Computed values

When Be on the Al site in ordered In0.25Al0.75P (P-43m) is calculated with r²SCAN, against HSE06's band edges, the ionization energy of the deepest defect level, measured from the nearer band edge is 0.17 eV and the acceptor energy level EA measured from the top of the valence band is 0.17 eV.